amorphous SiO2 surface with an OH density of 4.1 nm⁻², reaction O-H* + MoOCl4 → O-MoOCl3* + HCl at a full inhibitor layer of trimethoxy(propyl)silane (bound by Si(nPr)(OMe)3 + H* → SiC5H13O2* + CH4O; 2.8 per nm²), less one molecule per cell,, A = 1.45 nm² per cell by optB88-vdW//r2SCAN+rVV10 (remark: not checked against measurements; one patch of a glass that a learned potential made; the slab has a lower form) -> transition-state energy relative to the separated reactants -0.37 eV, barrier height measured from the adsorbed state 0.86 eV, increase in TS energy caused by the inhibitor, relative to the uninhibited surface, each at its best site 0.05 eV, reaction energy from the separated reactants to the adsorbed products -0.71 eV, ΔE_rxn (separated reactants → separated products) 0.02 eV